DFT results

The Al interstitial (Alᵢ) in o-HfO₂ [Pca2₁] (in the growth that favours it most) was studied in r²SCAN with HSE06 band edges, where its formation energy with Fermi level in mid gap equals 1.06 eV. CrNi₆Rh₂ [C2/m] was studied in r²SCAN + SOC, where its magnetic anisotropy constant equals 0.22 MJ/m³, its magnetic anisotropy energy equals 0.020 meV per magnetic atom and its magnetic anisotropy field equals 1.9 T. Within r²SCAN + SOC, electron transport in SnGeTe₂ [Pnma] (remark: The undoped crystal's own electrons and holes change the coefficient by 10 μV/K or more up to 10¹⁸ per cm³ at 300 K, up to 10¹⁹ at 600 K and up to 10²⁰ at 900 K, and the second set's often at heavier doping and lower temperature too. Those values hang on the gap, and on giving electrons and holes the same relaxation time. r2SCAN usually makes a gap too narrow. HSE06 gives these bands a gap of 0.47 eV) is found to have a Seebeck coefficient at 900 K (doping 1e+18 per cm³) of -109 μV/K, a Seebeck coefficient at 900 K (doping 1e+19 per cm³) of -143 μV/K, a Seebeck coefficient at 900 K (doping 1e+20 per cm³) of -200 μV/K and a Seebeck coefficient at 900 K (doping 1e+21 per cm³) of -92 μV/K. Ca8ZnAl2 [C2/m] was studied in r²SCAN, where its energy above hull equals 9 meV/atom, its cohesive energy equals 2.46 eV/atom, its states at Fermi level equals 0.27 per eV per atom and its unenhanced Sommerfeld coefficient equals 6.9 mJ/(mol K²). Ca₃Ta₂O₈ [C2/c] was studied in r²SCAN, where its electron Frohlich coupling equals 6.09. Within r²SCAN+rVV10, Fm3̄m HfB₁₂(111)/P3̄m1 Mg₃Sb₂(0001) (remark: this method failed a lab check: work of separation) is found to have a work of separation of 1.60 J/m². Within r²SCAN+rVV10 shifted to the HSE06 gap, Au₂SeS [Cm] is found to have a direct absorption at 589 nm of 29 per μm. Within r²SCAN+rVV10, R-3m RbHoO2(10-14) on I-42d SiO2(110) is found to have a work of separation of 1.22 J/m² and an interface dipole of -1.57 eV. Within r²SCAN, ScPtIn5 [P4/mmm] is found to have a field gradient Vzz (Pt) of 3.93 ×10²¹ V/m² and a field gradient's asymmetry (Pt) of 0.00. MnV(PO₄)₂F₂ [P1̄] was studied in r²SCAN+U, where its vibrational free energy (600 K) equals -6 meV/atom. Within HSE06 + SOC, p-type carriers in CuRhSnS₄ [Imma] is found to have a Seebeck coefficient at 900 K (doping 1e+18 per cm³) of 789 μV/K, a Seebeck coefficient at 900 K (doping 1e+19 per cm³) of 592 μV/K, a Seebeck coefficient at 900 K (doping 1e+20 per cm³) of 395 μV/K and a Seebeck coefficient at 900 K (doping 1e+21 per cm³) of 208 μV/K. TiTaPt₆ [P4/mmm] was studied in r²SCAN, where its quadrupole coupling size (Ta) equals 44.9 MHz and its highest NQR line (Ta) equals 9.62 MHz. monolayer PbI2 on Bi(01-12) was studied in r²SCAN+rVV10, where its spacing equals 3.594 Å. Ba₂PdAuBi₂ [P6̄m2] was studied in r²SCAN+rVV10, where its quadrupole coupling size (Pd) equals 49.7 MHz, its highest NQR line (Pd) equals 14.9 MHz, its field gradient Vzz (Au) equals 27.6 ×10²¹ V/m², its field gradient's asymmetry (Au) equals 0.00, its quadrupole coupling size (Au) equals 365 MHz and its highest NQR line (Au) equals 182 MHz. Al at the Zn position (AlZn) in BaZnO₂ [P3₁21] was studied in r²SCAN with HSE06 band edges (remark: further charges may be stable), where its transition level above valence band (+1/0) equals 3.91 eV. ferroelectric RbH2PO4 [Fdd2] was studied in r²SCAN, where its rms displacement along one axis at 0 K (Rb) equals 0.053 Å, its rms displacement along one axis at 0 K (H) equals 0.123 Å, its rms displacement along one axis at 0 K (P) equals 0.049 Å and its rms displacement along one axis at 0 K (O) equals 0.067 Å.